Computed values

β-NaFeO2-type MgSiN2
functional: HSE06
largest eigenvalue of the κl tensor at 300 K (HSE06 + BTE): 61.08 W/(m K)

LaPaS4 [R-3m]
functional: strained cells' levels (r2SCAN, without spin-orbit coupling)
valence-band deformation potential: 1.6 eV

CuHg2AlSe4 [I-4, #82]
functional: r2SCAN
volume: 25.2 Å³/atom

AgAlSiTe4 [I-4, #82], wavelength: 2090
functional: at 2090 nm, r2SCAN carried to HSE06's gap by Miller's rule
maximum phase-matched effective nonlinear coefficient at 2090 nm: 0.00 pm/V
phase-matched second-harmonic figure of merit d_eff²/n³ at a fundamental wavelength of 2090 nm: 0.00 pm²/V²
orientationally averaged second-order non-linear coefficient d for a 2090 nm pump: 53.72 pm/V
d_max at 2090 nm for E(2ω) ∥ E(ω): 73.40 pm/V

CaFeTeO6 [C2, #5]
functional: r2SCAN+U
bulk modulus B: 106 GPa

Nb3WTe2S6 [Imm2]
functional: r2SCAN, for the best-conducting or the mean polarisation
remark: above a zero of ε1 at 0.90 eV that is too damped to count
energy of the lowest-lying plasmon mode for the most conducting or the mean polarization: 20.91 eV

SrFeP2O7 [P21/c, #14]
functional: r2SCAN+U
elastic shear modulus: 39 GPa
Young's modulus: 98 GPa

MgTi2O5 [C2/c, #15]
functional: r2SCAN
net spin moment: 0.00 Bohr magnetons per atom